Calculated properties

formula; space group; method; DOS near E_F (about ±0.4 eV) [states/eV per atom]
YB6; Pm-3m; HISS; 0.104